{"formula": "zirconium trialuminide (Al3Zr)", "sg": "Pm-3m", "case": "aluminum–zirconium divacancy", "xc": "PBEsol", "remark": "not checked against measurements", "binding energy (positive if they attract) (Al vacancy and Zr vacancy) [eV]": -0.03}
{"formula": "Rh(110) slab with a single Sn-for-Rh substitution at 1.2 Å depth", "xc": "r2SCAN+rVV10 on rescaled rev-vdW-DF2 geometries", "remark": "the same calculation in rev-vdW-DF2 missed its lab check on pure metals", "substitution energy (Sn taken from solid α-Sn, Rh returned to solid Rh) [eV]": -1.37}
{"formula": "gas-phase dissociation PH(tBu) → P(tBu) + H", "xc": "B2GP-PLYP-D3(BJ)//ωB97X-D3(BJ)", "remark": "not checked against measurements", "bond dissociation energy at 0 K [eV]": 3.15}
{"formula": "pristine surface of amorphous InGaZnO4", "case": "O atom (in ClMoO2; bonded to Mo, and to Ga of the surface) of reacted MoO2Cl2 (split into ClMoO2 (on Ga and O) and Cl (on Zn)), coverage 0.86 per nm²", "xc": "HSE06 ΔSCF on r2SCAN+rVV10 geometries", "remark": "not checked against measurements; one small patch, and a learned potential made the glass; other products may be lower", "core-level O 1s binding-energy shift (relative to O bonded to Mo in gaseous MoO2Cl2) [eV]": -0.26}
{"formula": "isolated neutral Mn–Os atom pair", "case": "lowest electronic state found, spin-unrestricted", "xc": "scalar-relativistic r2SCAN", "expectation value of S² (0.3 Å apart)": 3.77, "expectation value of S² (0.35 Å apart)": 3.76, "expectation value of S² (0.4 Å apart)": 0.76, "expectation value of S² (0.45 Å apart)": 0.75, "expectation value of S² (0.5 Å apart)": 3.77, "expectation value of S² (0.6 Å apart)": 8.75}
{"formula": "amorphous HfO2 with 6.7 OH/nm²", "case": "reaction O-H* + AlCl3 → O-AlCl2* + HCl (first ligand exchange), 1.19 nm² cell", "xc": "r2SCAN+rVV10", "remark": "not checked against measurements; one patch of a glass that a learned potential made", "reaction energy (from the separated reactants to the separated products) [eV]": -1.67, "reaction energy (from the separated reactants to the separated products, at the best site found) [eV]": -1.97, "reaction energy (from the separated reactants to the adsorbed products, before desorption) [eV]": -2.17, "desorption energy of the gaseous product [eV]": 0.50}
{"formula": "CHOH adspecies on the Al termination of RuAl(100)", "xc": "rev-vdW-DF2", "net Bader charge on the adsorbate [e]": -1.37, "work function change on adsorption (one adsorbate per 1.07 nm²) [eV]": -0.12, "highest harmonic wavenumber of the adsorbate [cm-1]": 3595}
{"formula": "an isolated pair of neutral Ti and Ta atoms", "case": "lowest electronic state found, head-on collision, by centre-of-mass energy", "xc": "scalar-relativistic PBE0", "remark": "not checked against measurements", "distance of closest approach (at 300 eV) [Å]": 0.835, "distance of closest approach (at 1000 eV) [Å]": 0.618, "distance of closest approach (at 3000 eV) [Å]": 0.4426}
{"formula": "decomposition of surface-bound C2H5 to surface-bound C2H4 and hydrogen adatom on Mo(111)", "xc": "harmonic transition-state theory on optB88-vdW//rev-vdW-DF2", "remark": "the same calculation in rev-vdW-DF2 missed its lab check on barriers", "log10 of the forward rate constant in s⁻¹ (200 °C)": 8.3, "log10 of the forward rate constant in s⁻¹ (300 °C)": 9.1, "log10 of the forward rate constant in s⁻¹ (400 °C)": 9.7, "log10 of the backward rate constant in s⁻¹ (300 °C, per site at unit coverages)": 5.5}
{"formula": "amorphous mixed oxide of indium, gallium and zinc in the atomic proportions 4:2:3", "case": "In atom (bonded to 5 O; 3.17 Å from the defect) at interstitial H (charge +1; as a hydroxyl; nearest metals Zn at 2.3 Å, Zn at 2.4 Å, Zn at 2.8 Å, In at 2.9 Å and Zn at 2.9 Å)", "xc": "HSE06 on r2SCAN geometries", "remark": "such values missed their lab check, which had only other elements; a learned potential made the glass", "quadrupole coupling C_Q of ¹¹⁵In [MHz]": 246}
{"formula": "hydrogenated a-Si containing 10 atomic percent hydrogen (represented by H12Si108)", "case": "reaction Si-H + H2O → Si-OH + H2 of one molecule with one Si-H bond, at one 1.49 Å bond picked as typical, with the attacked Si bonded to H at 1.49, H at 1.49, Si at 2.34 and Si at 2.36 Å, and the leaving H to 1 Si", "xc": "rev-vdW-DF2 on r2SCAN+rVV10 geometries", "remark": "barely checked against measurements; a learned potential made the glass; probably about 0.2 eV too low, to judge by coupled cluster on molecules", "activation barrier (from the molecule's lowest state beside the bond) [eV]": 0.95}
{"formula": "RuCpEt(CO)2 adsorbed on α-cristobalite SiO2(101) with 2.4 OSiMe3 and 2.4 OH per nm²", "case": "coverage 0.61 per nm², intact", "xc": "ωB97M-V//r2SCAN+rVV10", "remark": "not checked against measurements; one of several forms of this termination", "adsorption energy (negative if bound) [eV]": -0.61}
{"formula": "dititanium nitride (Ti2N)", "sg": "P4_2/mnm", "case": "Al(N)", "xc": "r2SCAN", "remark": "not checked against measurements", "solution energy (against bulk Al and N2) [eV]": 7.75}
{"formula": "gas-phase dissociative ionization e⁻ + C2H3F → CHF=CH⁺ (rearranged) + H + 2 e⁻", "case": "parent molecule: fluoroethylene", "xc": "PBE0-D3(BJ)//ωB97X-D3(BJ)", "thermochemical threshold energy at 0 K [eV]": 13.44}
{"formula": "Si2H6* → 2 SiH3* on Cu(111)", "xc": "r2SCAN+rVV10//rev-vdW-DF2", "remark": "not checked against measurements; an adsorbate has partly split", "reaction energy (each species adsorbed separately) [eV]": -0.20}
{"formula": "oxygen vacancy near the a-SiO2/a-InGaZnO4 interface", "case": "1.2 Å into the amorphous InGaZnO4 from interface 2, total charge +2, reaction: H in the O vacancy + H on a nearby anion → the vacancy + H2", "xc": "r2SCAN + harmonic transition-state theory", "remark": "one path at one site in one model; the bonds that change differ from those named; may include a change elsewhere in the stack; the reactants have a lower arrangement; only H's modes are counted; no tunnelling; not checked against measurements", "kinetic isotope effect on the forward rate, hydrogen over deuterium (at 125 °C)": 2.0, "kinetic isotope effect on the forward rate, hydrogen over deuterium (at 400 °C)": 1.6}
{"formula": "amorphous SiBCN with 8% H (modelled as Si28B24N54C8H10)", "case": "one CO2 molecule, at one cell's bottleneck, centred 2.43 Å from the nearest atom of the undisturbed glass, closest contact O to H 1.92 Å, at the transition state", "xc": "r2SCAN+rVV10", "remark": "the glass is a bond-switching model; for the intact gas, which may also react with the glass; the gas reacts beyond the saddle", "harmonic wavenumber of the guest with the glass held still (highest mode) [cm-1]": 2160, "harmonic wavenumber of the guest with the glass held still (2nd highest mode) [cm-1]": 1260, "harmonic wavenumber of the guest with the glass held still (3rd highest mode) [cm-1]": 580, "harmonic wavenumber of the guest with the glass held still (4th highest mode) [cm-1]": 450, "harmonic wavenumber of the guest with the glass held still (5th highest mode) [cm-1]": 290, "harmonic wavenumber of the guest with the glass held still (6th highest mode) [cm-1]": 260}
{"formula": "bare W(110)", "case": "MoCl5 adsorbed on a full inhibitor layer of aniline (bound by aniline → C6H6N* + ½ H2; 2.0 per nm²), less one molecule per cell,, 1.48 nm² cell", "xc": "transition-state theory on r2SCAN+rVV10", "remark": "not checked against measurements; with estimated vibrations", "Arrhenius activation energy of molecular desorption (400 °C) [eV]": 7.13, "log10 of the prefactor of molecular desorption in s⁻¹ (400 °C)": 18.7, "log10 of the rate constant of molecular desorption in s⁻¹ (250 °C)": -50.0, "log10 of the rate constant of molecular desorption in s⁻¹ (400 °C)": -34.7, "log10 of the rate constant of molecular desorption in s⁻¹ (550 °C)": -25.0}
{"formula": "amorphous Al2O3 with 7.2 OH/nm²", "case": "band of the symmetric Al-O stretch of OH bonded to two Al (mixed with the skeletal bend at Al bonded to five O; one mode per cell), 1.1 nm² cell", "xc": "PBEsol", "remark": "not checked against measurements; one small patch, and a learned potential made the glass; less sure, as it couples to atoms that were held", "infrared intensity (per cell, field normal to the surface) [km/mol]": 12}
{"formula": "polar orthorhombic (Pca21) ZrO2 with Sr on 3.12% of the cation sites and compensating vacancies on 1.56% of the O sites", "case": "clamped to the polar phase's (111) plane at -2% biaxial strain, in its own lowest orientation, one quasi-random Zr31SrO63 cell", "xc": "HSE06 on r2SCAN+rVV10 geometries", "remark": "not checked against measurements", "energy relative to the polar Pca21 film [meV per formula unit]": 0.0}
{"formula": "scission of surface-bound CH3NC(CH3)(O)NCH3 into surface-bound CH3NC(CH3)O and CH3N on Ru(0001)", "xc": "optB88-vdW//rev-vdW-DF2", "remark": "the same calculation in rev-vdW-DF2 missed its lab check", "activation barrier from the adsorbed reactant [eV]": 0.29}
{"formula": "gaseous SiCl2(AsH3)", "case": "name: (arsine)dichlorosilicon", "xc": "ωB97M-V//ωB97X-D3(BJ)", "Si 3s share of the orbital emptied by vertical ionization [%]": 31, "Cl 3p share of the orbital emptied by vertical ionization [%]": 28, "Si 3p share of the orbital emptied by vertical ionization [%]": 26, "As 4p share of the orbital emptied by vertical ionization [%]": 6, "root-mean-square radius of the orbital emptied by vertical ionization [Å]": 2.0}
{"formula": "aluminum (111) surface, bare before adsorption, with 21.8 × 10¹⁴ H atoms/cm² adsorbed", "case": "0.83 nm² cell", "xc": "rev-vdW-DF2//r2SCAN+rVV10", "remark": "a rebuilt layer, which a real surface needn't reach; r2SCAN+rVV10 missed its lab check on level shifts", "work function [eV]": 4.39, "change in work function from the unmodified surface [eV]": 0.15}
{"formula": "O vacancy in a stack of orthorhombic Hf0.5Zr0.5O2 between TiN(111) electrodes", "case": "4.4 Å from the electrode's outer plane at interface 1, in the orthorhombic Hf0.5Zr0.5O2, at a site bonded to 2 Hf + 1 Zr, 6.3×10¹³ per cm²", "xc": "LAK", "remark": "one site in one model; far spins add noise; not checked against measurements", "formation energy at the electrode's Fermi level (against O2 molecules) [eV]": 6.01, "scavenging energy to move this site's O into the electrode (negative if favourable) (between the electrode's inner atoms) [eV]": 7.52, "scavenging energy to move this site's O into the electrode (negative if favourable) (in a vacancy of N that the electrode already has) [eV]": 1.25, "energy to move this site's O to the nearer interface (negative if favourable) [eV]": 0.18}
{"formula": "Pt3Si", "sg": "Pnma", "case": "r2SCAN structure, axes c < a < b", "xc": "r2SCAN+SOC", "ballistic conductance per area (across the (111) plane) [×10¹⁵ S/m²]": 0.198}
{"formula": "reaction Ni(EtCp)* → Ni(cyclo[C(CHCH3)CHCHCHCH])* + H* on Si-terminated NiSi2(111)", "xc": "harmonic transition-state theory on RPBE//rev-vdW-DF2", "log10 of the forward rate constant in s⁻¹ (200 °C)": 4.9, "log10 of the forward rate constant in s⁻¹ (300 °C)": 6.4, "log10 of the forward rate constant in s⁻¹ (400 °C)": 7.5}
{"formula": "the gas-phase reaction AlH2(OiPr) → AlH2 + OiPr", "xc": "r2SCAN-D4//PBE0-D3(BJ)", "remark": "not checked against measurements", "bond dissociation enthalpy at 298 K [kJ/mol]": 461.2}
{"formula": "decomposition of adsorbed CCN to adsorbed CN and adsorbed atomic carbon on the Ir(111) surface", "xc": "harmonic transition-state theory on rev-vdW-DF2", "remark": "this method missed its lab check on barriers", "log10 of the forward rate constant in s⁻¹ (200 °C)": 0.3, "log10 of the forward rate constant in s⁻¹ (300 °C)": 2.5, "log10 of the forward rate constant in s⁻¹ (400 °C)": 4.0, "log10 of the backward rate constant in s⁻¹ (300 °C, per site at unit coverages)": 3.8}
{"formula": "rutile niobium(IV) oxide", "sg": "P4_2/mnm", "case": "r2SCAN structure", "xc": "PBEsol + Boltzmann transport with a constant relaxation time", "remark": "the same calculation in r2SCAN missed its lab check on Hall coefficients for a constant mean free path; the lattice has imaginary phonons at 295 K in one or more functionals; so anisotropic that a polycrystal's value can lie far from the mean", "ordinary weak-field Hall coefficient at 295 K (negative if electron-like) (field along a) [×10⁻¹⁰ m³/C]": -1.49, "ordinary weak-field Hall coefficient at 295 K (negative if electron-like) (field along c) [×10⁻¹⁰ m³/C]": -1.33, "ordinary weak-field Hall coefficient at 295 K (negative if electron-like) (averaged over directions) [×10⁻¹⁰ m³/C]": -1.44}
{"formula": "aqueous-phase scission of the indium–oxygen bond in In(OH)2(H2O)-OIn(OH)2(H2O) (a molecular model for In2O3) by HF", "case": "3 further explicit waters, etchant at 1 mol/L, a path on which the metal first binds the new group", "xc": "r2SCAN-D4/SMD//B3LYP-D4", "remark": "this method missed its lab check; the metal has fewer neighbors than in many solids, so may react far more easily than its film; the metal may hold too few waters; ωB97M-V's barriers on metals are below measured ones; forms with a further bridge, which can be much lower, were left out", "Gibbs energy barrier at 25 °C (largest rise from the reactants or any minimum reached first) [kJ/mol]": 57.7, "log10 of the Eyring rate per bond in s⁻¹ (25 °C, 1 mol/L of etchant)": 2.7}
{"formula": "L12 LaTl3", "sg": "Pm-3m", "xc": "PBEsol + Boltzmann transport with electron-phonon scattering", "remark": "the same calculation in r2SCAN missed its lab check", "phonon-limited resistivity at 295 K [μΩ cm]": 19.4, "electron mean free path at 295 K, as ρλ over the phonon-limited resistivity [nm]": 6.68}
{"formula": "the transition state of the gas-phase oxygen transfer Ir(MeCp) + N2O → IrO(MeCp) + N2", "case": "triplet path", "xc": "ωB97X-D3(BJ)", "magnitude of the imaginary frequency [cm-1]": 500, "Ir-N distance (shorter additional bond between the two reactants) [Å]": 2.17, "Ir-N Mayer bond order (shorter additional bond between the two reactants)": 0.49, "Ir-N distance (longer additional bond between the two reactants) [Å]": 2.49, "Ir-N Mayer bond order (longer additional bond between the two reactants)": 0.13, "total Hirshfeld charge on the first reactant's atoms [e]": 0.28}